Simulation summary

HfO₂ + 9.38 at.% Ni (cation basis), orthorhombic Pbca, antipolar, with 4.69% of O sites empty to balance the dopant charge (fully relaxed, single Hf₂₉Ni₃O₆₁ SQS) was studied in GGA-PBEsol (remark: not checked against measurements; a structure wasn't relaxed in its final electronic state; an electronic state is unsure), where its energy relative to the polar Pca21 phase equals -18.1 meV per formula unit.

Within RPBE, substitutional W on the Ru site at the Σ3 (111)[11̄0] symmetric tilt grain boundary of CsCl-type RuAl (areal solute density 1/0.62 nm⁻²) (remark: not checked against measurements; the fracture surfaces are metastable) is found to have a Rice-Wang change in the work of separation per solute atom (negative if embrittling) (solute at its most stable site on either fracture surface) of -1.15 eV.

An In atom (bonded to 3 O of the surface) of the adsorbed product of the step O-H* + (O)2InMe* → (O)3In* + CH4 (earlier: InMe3 binds at O-H and loses Me as CH4, then the grafted group loses Me as CH4 to another O-H) on amorphous SiO2 with 4.1 OH per nm² (coverage 0.69 per nm²) was studied in r²SCAN ΔSCF on r²SCAN+rVV10 geometries (remark: its lab check passed, but had no case like this; one small patch, and a learned potential made the glass; the surface is metastable, as it has a lower form; its calibration, in a metal, may not carry over; the product may have lower forms), where its core-level In 3d5/2 binding energy (from the vacuum level of the adsorbate-free surface, calibrated to one measured line) equals 452.29 eV.

The [011] step on the (100) surface of cubic TiN in Fm3̄m (unreconstructed single-layer step, vicinal (5 1̄ 1) surface, terrace width 7.4 Å, second most stable edge termination in PBEsol at mid-range chemical potentials, lowest-coordinated atom Ti (CN 3), deficit of 0.5 N atoms per period relative to bulk and terraces) was studied in LDA on rescaled PBEsol geometries (remark: the same calculation in r2SCAN+rVV10 missed its lab check), where its step formation energy per period (chemical potentials midway between the pure elements' limits) equals 1482 meV, its step formation energy per length (chemical potentials midway between the pure elements' limits) equals 501.2 meV/Å, its step formation energy per period (Ti-rich, at pure Ti's chemical potential) equals 393 meV and its step formation energy per period (N-rich, at pure N's chemical potential) equals 2571 meV.

Within ωB97M-V//ωB97X-D3(BJ), dissociative ionization of gaseous SiH₂(NH₂)₂ into SiH(NH₂)₂ + H⁺ + 2 e⁻ by electron impact (remark: not checked against measurements) is found to have a thermochemical threshold energy at 0 K of 17.44 eV.

the aqueous reaction HCl + In(OH)2(OGa(OH)2(H2O))(H2O) → GaCl(OH)2(H2O) + In(OH)3(H2O) (undissociated molecules at 1 mol/L in pure water, no explicit solvent) was studied in PBE0-D3(BJ)/SMD//B3LYP-D4 (remark: checked against only a few measurements), where its Gibbs energy of reaction at 25 °C equals -31.3 kJ/mol.

Within harmonic transition-state theory on rev-vdW-DF2, the reaction Mo(acac)* + H* → Mo* + Hacac* on Mo(321) (Hacac: acetylacetone (enol), acac: acetylacetonate) (remark: this method missed its lab check on barriers; a much lower path may exist; only an estimate, as no saddle converged) is found to have a log10 of the forward rate constant in s⁻¹ (200 °C, per site at unit coverages) of -14.3, a log10 of the forward rate constant in s⁻¹ (300 °C, per site at unit coverages) of -9.3, a log10 of the forward rate constant in s⁻¹ (400 °C, per site at unit coverages) of -5.7 and a log10 of the backward rate constant in s⁻¹ (300 °C, per site at unit coverages) of 2.5.

Within B2GP-PLYP-D3(BJ)//ωB97X-D3(BJ), the CH₂FCHF + H⁻ channel of DEA to gaseous CH₂FCH₂F (parent molecule: 1,2-difluoroethane) (remark: not checked against measurements) is found to have a thermochemical threshold energy at 0 K of 3.61 eV.

hexafluorobutadiene adsorbed on bare rutile TiO2(110) (0.87 intact molecules per nm²) was studied in r²SCAN+rVV10 (remark: the gap nearly closes, so it's sensitive to the cell and method), where its shortest bond from adsorbate F to surface Ti equals 2.57 Å, its shortest bond from adsorbate C to surface O equals 1.35 Å, its largest change in C-C bond length on adsorption equals 0.183 Å and its largest change in C-F bond length on adsorption equals 0.049 Å.

Ga on Hf's site in HfZrO4 in Pc (net spin 0 μB at charge -1 and 1 μB at charge -2) was studied in r²SCAN (remark: one charge is never the lowest (negative U); one charge would lose its carrier to a band; the host also self-traps holes; such energies were too low in their lab check), where its vertical emission energy if radiative (hole capture at charge -2) equals 3.47 eV.

SiF₃CH₃* → SiF₂CH₃* + F* on the Si-terminated NbSi₂(101̄2) surface was studied in rev-vdW-DF2 (remark: this method missed its lab check), where its activation barrier from the adsorbed reactant equals 0.83 eV and its energy of the transition state relative to the gas-phase reactant equals 0.52 eV.

Within ωB97X-D3(BJ), gaseous CoCp(CO)(PH3)⁺ (doublet, cation of: carbonyl(cyclopentadienyl)(phosphine)cobalt) is found to have a zero-point energy of 3.339 eV.

Within binary-encounter-Bethe (BEB) theory on Hartree-Fock orbitals with an ωB97M-V threshold, gaseous Ir(EtCp) (name: (ethylcyclopentadienyl)iridium) (remark: not checked against measurements; Hartree-Fock's electronic state may differ from DFT's) is found to have an electron-impact ionization rate coefficient (Maxwellian electrons, kT = 2 eV) of 1.7e-15 m³/s, an electron-impact ionization rate coefficient (Maxwellian electrons, kT = 3 eV) of 8.6e-15 m³/s, an electron-impact ionization rate coefficient (Maxwellian electrons, kT = 5 eV) of 4.1e-14 m³/s and an electron-impact ionization rate coefficient (Maxwellian electrons, kT = 10 eV) of 1.8e-13 m³/s.

An O atom (neighbours In at 2.07 Å (which has 6 O), In at 2.10 Å (5 O), In at 2.18 Å (5 O)) in amorphous InGaZnO4 (cooled at 3 K/ps) (defect-free, quenched sample 2, 1 eV broadening, energy scale calibrated to ZnO's measured peak) was studied in r²SCAN with half a core hole (remark: not checked against measurements; a learned potential made the glass), where its peak cross-section of the O K-edge absorption (1st of 3 peaks) equals 1.07 Mb, its peak cross-section of the O K-edge absorption (2nd of 3 peaks) equals 0.96 Mb and its peak cross-section of the O K-edge absorption (3rd of 3 peaks) equals 0.92 Mb.

Within harmonic transition-state theory on rev-vdW-DF2, the elementary step cyclo[CH(O)CH₂CHCHCHCH]* → cyclo[CH(O)CHCHCHCHCH]* + H* on the Rh(111) surface (remark: this method missed its lab check on barriers; the saddle is mainly another motion than the bond's breaking) is found to have a log10 of the forward rate constant in s⁻¹ (200 °C) of 9.4, a log10 of the forward rate constant in s⁻¹ (300 °C) of 10.0, a log10 of the forward rate constant in s⁻¹ (400 °C) of 10.5 and a log10 of the backward rate constant in s⁻¹ (300 °C, per site at unit coverages) of 4.0.

Within LC-ωPBE-D3(BJ)/SMD//B3LYP-D4, the aqueous reaction Si(CH3)(OCH3)2(CH2OC(O)(C(CH3)(=CH2))) + H2O → Si(OH)(CH3)(OCH3)(CH2OC(O)(C(CH3)(=CH2))) + CH3OH (1 molar in pure water, molecules treated as undissociated, explicit solvent omitted) (remark: checked against only a few measurements) is found to have a Gibbs energy of reaction at 25 °C of -9.4 kJ/mol.

An O atom (bonded to 2 In and 2 Zn; 3.31 Å from the defect) at an O vacancy holding one H (charge +1; as H on metal; the missing O was bonded to 2 In and 1 Zn; nearest metals Zn at 1.9 Å, In at 1.9 Å, In at 2.1 Å, Zn at 3.4 Å and Zn at 3.5 Å) in amorphous InZnO_x (In/Zn = 1/1) was studied in HSE06 on r²SCAN geometries (remark: such values missed their lab check; a learned potential made the glass), where its quadrupole coupling C_Q of ¹⁷O equals -2.62 MHz.

SiH3CH3 adsorbed on W(110) was studied in RPBE//rev-vdW-DF2 (remark: the same calculation in rev-vdW-DF2 missed its lab check), where its adsorption energy (negative if bound) equals -2.15 eV and its formation energy (against CH4(g), SiH4(g) and H2(g)) equals -1.83 eV.

Within ωB97M-V//ωB97X-D3(BJ), the gas-phase dissociation ZrCl2(NH2)2⁻ → ZrCl(NH2)2 + Cl⁻ (remark: not checked against measurements) is found to have a dissociation energy at 0 K of 2.03 eV.

Within harmonic transition-state theory on r²SCAN+rVV10//rev-vdW-DF2, the reaction CH2CHCH* → CHCHCH* + H* on Al/Ni-terminated NiAl(110) (remark: the same calculation in rev-vdW-DF2 missed its lab check on barriers) is found to have a log10 of the forward rate constant in s⁻¹ (200 °C) of 7.2, a log10 of the forward rate constant in s⁻¹ (300 °C) of 8.3, a log10 of the forward rate constant in s⁻¹ (400 °C) of 9.1 and a log10 of the backward rate constant in s⁻¹ (300 °C, per site at unit coverages) of 6.5.

The H–C complex (Hᵢ–C_N) in wurtzite AlN (charge -1, spin 1/2, about Cs symmetry, nucleus: Al with 1 H at 1.80 Å, 3 N at 1.92 Å and 1 C at 1.96 Å, 1.8 Å from the atom with the most spin) was studied in r²SCAN on HSE06 geometries (remark: this charge is never the stable one), where its quadrupole coupling eQVzz/h of ²⁷Al equals -3.24 MHz and its net spin on the atom (in its Voronoi cell) equals 0.019 electrons.

Within HISS, a Ga-on-N antisite defect (Ga_N) in wurtzite GaN (M_tot = 1 μ_B at q = -1, M_tot = 0 μ_B at q = -2) (remark: such values missed their lab check) is found to have a relaxation energy (charge -1, from the geometry of charge -2) of 0.57 eV, a Huang Rhys factor (charge -1, from the geometry of charge -2) of 14, an effective phonon energy (charge -1, along the -1/-2 configuration coordinate) of 34 meV, a relaxation energy (charge -2, from the geometry of charge -1) of 0.57 eV, a Huang Rhys factor (charge -2, from the geometry of charge -1) of 14 and an effective phonon energy (charge -2, along the -1/-2 configuration coordinate) of 34 meV.

Within r²SCAN+rVV10, one H2O molecule in amorphous phase of Ga₂O₃ (at rest in the lowest-energy site of one cell, centered 2.59 Å from the nearest atom of the pristine glass, shortest contact H–O 1.43 Å) (remark: a learned potential made the glass; bonds of the glass change; for the intact gas, which may also react with the glass) is found to have a Bader charge of the molecule of 0.01 e, a longest bond length in the molecule of 1.075 Å, a largest displacement of an atom of the glass of 1.12 Å and a strain energy of the glass of 1.38 eV.

Within HSE06 on r²SCAN+rVV10 geometries, a coherent rutile TiO₂/SiO₂ multilayer with periodic (101) stacking (1/3 cation-layer sequence, zero stress, sp. gr. P21) (remark: not checked against measurements) is found to have a calculated band gap of 3.2 eV.